Calculated properties

Q: What does MACE-MPA-0 (machine-learned potential) give for HfMnIrRh (space group F-43m)?
A: The average volume per atom is 16 Å^3/atom.

Q: What does DFT-LDA give for Ta$_3$NbN$_4$O$_4$ (space group Cm, monoclinic)?
A: The average volume per atom is 13 Å^3/atom.

Task: estimate the mBEEF result for Sn4Te3Se (space group Pm-3m).
Answer: average volume per atom 31 Å^3/atom

Task: estimate the hybrid DFT (HSE06) result for Mo$_3$CP (space group Cmcm, orthorhombic).
Answer: average volume per atom 13 Å^3/atom

Q: What does DFT (PBEsol) give for Zr$_2$Sn$_2$FeNi (space group P42$_1$2, tetragonal)?
A: The average volume per atom is 17 Å^3/atom.

Task: estimate the r²SCAN+rVV10 result for AuCu$_3$Al$_2$ (space group I4$_1$/amd, tetragonal).
Answer: average volume per atom 13 Å^3/atom

Task: estimate the DFT (r2SCAN) result for ZrTi3B2 (space group Cm).
Answer: average volume per atom 14 Å^3/atom

Q: What does EAM (force field) give for Fe$_6$Co$_2$PdPtNi$_2$ (space group Cm, monoclinic)?
A: The average volume per atom is 12 Å^3/atom.

Q: What does DFT (r2SCAN) give for TiMn4Ga (space group F-43m)?
A: The average volume per atom is 12 Å^3/atom.

Q: What does hybrid DFT (HSE06) give for HfZrTi2As2 (space group Cmcm)?
A: The average volume per atom is 17 Å^3/atom.

Q: What does DFT (PBEsol) give for Ba$_2$NiZn (space group R3m, rhombohedral)?
A: The average volume per atom is 33 Å^3/atom.

Q: What does DFT (PBEsol) give for TaNb$_3$Se$_3$S$_3$ (space group Pm, monoclinic)?
A: The average volume per atom is 18 Å^3/atom.